Calculated properties

Task: estimate the r2SCAN+rVV10 result for a B atom (bonded to 3 F, and to N of the surface) of intact adsorbed BF3 on AlN(0001), with NH2 on three in four of the top Al atoms and NH3 on the rest (coverage 1.00 per nm²) (remark: the slab has an unscreened polarization field).
Answer: B-F bond distance 1.39 Å, adsorbate–surface B–N bond length 1.61 Å and height h above the top non-H atom of the adsorbate-free slab 1.6 Å